Simulation summary

## Fe-Co-Au compound Fe2Co2Au3 (I4mm, No. 107)
DFT-LDA results
remark: doubtful: it includes the strain energy of another functional's geometry
ΔEf: 0.23 eV atom⁻¹

## lanthanum titanium scandium oxide La3TiSc2O9 (Cmmm, No. 65)
MACE-MPA-0 (machine-learned potential) results
ΔEf: -3.48 eV atom⁻¹

## strontium titanium ruthenium oxide Sr2TiRuO6 (P4/mmm, No. 123)
MACE-MPA-0 (machine-learned potential) results
ΔEf: -2.60 eV atom⁻¹

## As3Ga4P (P-43m, No. 215)
PET-OMat-S (machine-learned potential) results
ΔEf: -0.35 eV atom⁻¹

## scandium gallium oxide ScGaO3 (P63/mmc, No. 194)
RPBE results
remark: doubtful: it includes the strain energy of another functional's geometry
ΔEf: -2.45 eV atom⁻¹

## C2MnNiO6 (R-3, No. 148)
vdW-DF-cx results
remark: doubtful: it includes the strain energy of another functional's geometry
ΔEf: -1.46 eV atom⁻¹

## C2Ge2PbSi3 (P3m1, No. 156)
DFT (PBE) results
ΔEf: 0.17 eV atom⁻¹

## CoPt3Si8 (R-3m)
DFT (PBE) results
ΔEf: -0.45 eV atom⁻¹

## AlSc3N4 (Pmmm)
DFT (PBEsol) results
ΔEf: -1.83 eV atom⁻¹

## Ag3Pt3Si2 (Pmmm)
DFT (PBE) results
remark: doubtful: it includes the strain energy of another functional's geometry
ΔEf: -0.03 eV atom⁻¹

## B7N6Sb (I-4m2)
SevenNet-l3i5 (machine-learned potential) results
ΔEf: -0.76 eV atom⁻¹

## vanadium iron boride VFe7B4 (Cmm2, No. 35)
DFT (PBEsol) results
ΔEf: -0.41 eV atom⁻¹

## ScGe2TaO6 (Amm2)
r2SCAN meta-GGA results
ΔEf: -2.47 eV atom⁻¹

## C3GeTi4 (P-43m, No. 215)
MACE-MPA-0 (machine-learned potential) results
ΔEf: 0.06 eV atom⁻¹

## cubic perovskite yttrium orthoaluminate
DFT-LDA results
ΔEf: -3.68 eV atom⁻¹
expt.: YAlO3 (perovskite, Pnma): formation enthalpy = -1813.4 kJ/mol (298 K)

## In-Al-Bi compound In3AlBi4 (P3m1, No. 156)
DFT (PBEsol) results
ΔEf: 0.09 eV atom⁻¹

## HfNb5N6 (P-6m2)
PET-MAD-S 1.6 (machine-learned potential) results
ΔEf: -1.44 eV atom⁻¹

## O5S5Ta4 (P-1, No. 2)
DFT (PBEsol) results
ΔEf: -1.59 eV atom⁻¹

## HfN (F-43m)
PET-MAD-S 1.6 (machine-learned potential) results
ΔEf: -1.66 eV atom⁻¹
expt.: HfN (NaCl type, Fm-3m): formation enthalpy = -369.4 kJ/mol

## In4SSeTe2 (I-4m2, No. 119)
PBE+D3(BJ) results
remark: doubtful: it includes the strain energy of another functional's geometry
ΔEf: -0.37 eV atom⁻¹

## Ti-Hf compound Ti3Hf (P63/mmc, No. 194)
MACE-MPA-0 (machine-learned potential) results
ΔEf: 0.02 eV atom⁻¹

## strontium nickel antimonide SrNi2Sb2 (P-4m2, No. 115)
DFT (PBE) results
ΔEf: -0.17 eV atom⁻¹

## MoS2Se2W (Pm, No. 6)
rev-vdW-DF2 results
remark: doubtful: it includes the strain energy of another functional's geometry
ΔEf: -0.82 eV atom⁻¹

## scandium cobalt telluride ScCoTe (P-43m, No. 215)
DFT (PBEsol) results
remark: doubtful
ΔEf: -0.33 eV atom⁻¹